| Crystal | Symmetry | System | Theory | Remark | Result |
|---|---|---|---|---|---|
| β-phase Si3N4 (0001) surface with areal densities of 6.0 NH2/nm² and 6.0 NH/nm² | - | band of the wag of NH2 bonded to Hf and Si (one mode per cell) at the reacting site after the step N-Hf(NH2)(NEtMe)2* + NH3 → N-Hf(NH2)2(NEtMe)* + HNEtMe (earlier: Hf(NEtMe)4 binds at N-H and loses NEtMe as HNEtMe, then NH3 replaces the grafted group's NEtMe with NH2, releasing HNEtMe), 1.5 nm² per periodic cell | rev-vdW-DF2 | not checked against measurements; the product may have lower forms | surface-normal component of the infrared intensity per cell 43 km/mol |
| monoclinic ZrO2 | - | missing O atom complexed with a Nb substitutional on Zr, charge 0, spin 1/2, on the O site with 4 Zr at a mean 2.21 Å, about C1 symmetry, nucleus: Zr with 7 O at 2.05 to 2.27 Å, 3.57 Å from the atom with the most spin | PBEsol on HSE06 geometries | not checked against measurements | C_Q(⁹¹Zr) -22.1 MHz |
| Ru | P63/mmc, #194 | substitutional-interstitial Cu-B pair (Cu on the Ru site), 96-atom host supercell | DFT-r2SCAN | - | distance between the copper and boron atoms in the most energetically favorable arrangement found 1.94 Å |
| pristine monoclinic HfO2(-111) | - | one impact of a neutral 50 eV Kr atom, normal impact, aimed 0.1 Å from the top Hf atom, perpendicular distances of the path 1.69 Å to O level with the top and 0.10 Å to Hf 0.9 Å below the top, slab temperature 0 K, depth zero at the host's highest atom, positive into the slab, negative above | r2SCAN molecular dynamics | one trajectory, not a mean | nearest-neighbor distance of the projectile at t = 40.2 fs 1.94 Å; nearest-neighbor distance of the projectile at t = 55.8 fs 2.65 Å; nearest-neighbor distance of the projectile at t = 70.2 fs 3.30 Å; nearest-neighbor distance of the projectile at t = 83.5 fs 3.64 Å |
| the aqueous cleavage of the Si-O bond of SiH3-OH by F⁻ | - | 3 further explicit waters, etchant at 1 mol/L, associative path | DLPNO-CCSD(T)/CBS//B3LYP-D4 plus ωB97M-V/SMD solvation | this method missed its lab check; rough, as its top isn't a saddle | log10 of the reaction rate per bond in 1/s from the Eyring equation at 25 °C with 1 M etchant -1.7 |
| the reaction Ni(iPr-dad)2* + O* → Ni(iPr-dad)* + CH3CH(CH3)NCH(O)CHNCH(CH3)CH3* on Ni(111) | - | iPr-dad: 1,4-diisopropyl-1,4-diazabutadiene | RPBE//rev-vdW-DF2 | this method puts whole depositions too far uphill | reaction energy at infinite separation of the adsorbed species -0.13 eV |
| a-InGaO (In:Ga = 3:1) | - | O atom (bonded to 2 In and 1 Ga; 3.75 Å from the defect) at interstitial H (charge -1; as a hydroxyl; nearest metals In at 2.5 Å, In at 2.6 Å, In at 2.8 Å, In at 3.0 Å and In at 3.3 Å) | HSE06 on r2SCAN geometries | such values missed their lab check; a learned potential made the glass; it may ionize in a larger cell; metals trap two of the electrons, and in HSE06 such forms are almost never as stable as charge +1 | ¹⁷O quadrupolar coupling constant C_Q 4.18 MHz |
| bare Pt(111) surface | - | surface Pt atom (bonded to H and 9 Pt; level with the adsorbate-free surface's top heavy atom; one of 3 alike) beside reacted SiHCl3 (split into Cl3Si (on Pt) and H (on Pt)), adsorption density 0.94 nm⁻² | r2SCAN+rVV10 | other products may be lower | Pt–H bond length 1.88 Å; length of the shortest platinum–platinum bond 2.74 Å; maximum Pt–Pt bond length 2.86 Å |
| Cl elimination from adsorbed cyclo[CH(SiCl3)CHCHCHCH] to cyclo[CH(SiCl2)CHCHCHCH]* and Cl* on the C54-TiSi2(131) surface terminated by both Si and Ti (axes a < b < c) | - | - | rev-vdW-DF2 | this method missed its lab check | E_a from the adsorbed reactant 0.49 eV; TS energy vs. gas-phase reactant -1.41 eV |
| Cl-terminated Si(100)-(2×1) (one Cl per dimer atom) | - | etch step (*Si)SiCl3 + H2O(g) → *SiH + SiCl3(OH)(g) (H2O breaking the last Si-Si back bond; once the site has reacted with 2 Cl2), A_cell = 1.18 nm² | r2SCAN+rVV10 | includes the strain of a crowded layer; its k-points omit Γ, so the gap may be too wide; may include the relief of strain in an etched pit | E_HOMO − E_vac of the slab (after the step, any gaseous product desorbed) -6.24 eV; position of the slab's lowest empty electronic level after the step and loss of any gaseous product (vacuum level set to zero) -4.56 eV |
| first intermediate in the aqueous cleavage of the Si-Si bond of SiF2-Si on an edge of a ten-atom cage cut from silicon and capped with H, as on a (100) face (a cluster model of silicon) by water (helped by NH3) | - | 3 further explicit waters, etchant at 1 mol/L, associative path; at this point: adduct | ωB97M-V/SMD//B3LYP-D4 | - | Wiberg bond order (WBO) of the silicon–silicon bond to the leaving group 0.91; IAO atomic charge at the Si centre 1.18 e; IAO charge on the leaving Si -0.02 e; Wiberg bond index of the newly formed Si–O bond 0.44 |
| adsorbed Ta monomer on Co(0001) stretched biaxially by 1.5% | - | - | r2SCAN+rVV10 | not checked against measurements | lowest hopping diffusion barrier 0.267 eV |